DFT results

HfO2/SiO2 on a Si(110) substrate, Si dangling bond (backed by three Si, a centre of the Pb family) near the interface, 0.6 Å into the Si from interface 4, the lower (110) face of Si against SiO2, total charge 0, reaction: Si• + H2 → Si-H + H by DFT-r2SCAN (remark: one path at one site in one model; the same calculation in HSE06 missed its lab check) => total-energy change from separated reactants to separated products 1.24 eV
germanium dangling bond with two Si back-bonds and one Ge back-bond near the SiO2/Si0.5Ge0.5(001) interface, Si0.5Ge0.5 relaxed, 0.5 Å into the Si0.5Ge0.5 from interface 2, total charge 0, reaction: Ge• + HF → Ge-F + H by LC-ωPBE (remark: one path at one site in one model; not checked against measurements) => total-energy change from separated reactants to separated products 0.99 eV
Ge dangling-bond centre with two Ge and one Si neighbours near the interface of SiO2 and relaxed Si0.25Ge0.75(001), 0.5 Å into the Si0.25Ge0.75 from interface 2, total charge 0, reaction: Ge• + H2 → Ge-H + H by RPBE (remark: one path at one site in one model; the same calculation in HSE06 missed its lab check) => total-energy change from separated reactants to separated products 1.61 eV
a Si dangling bond (backed by three N) near the interface of Si3N4 on GaN(1-100), 4.5 Å into the amorphous Si3N4 from interface 1, total charge 0, reaction: Si• + H2 → Si-H + H by DFT-r2SCAN (remark: one path at one site in one model; not checked against measurements) => total-energy change from separated reactants to separated products 0.82 eV